vacancy-ordered double perovskite cesium hexachlorohafnate; r²SCAN; STH binding energy 0.99 eV; depth of the hole polaron level 2.82 eV
ZrO2 (zirconium dioxide) (space group P4_2/nmc, No. 137); r²SCAN; STH binding energy 0.48 eV; depth of the hole polaron level 1.84 eV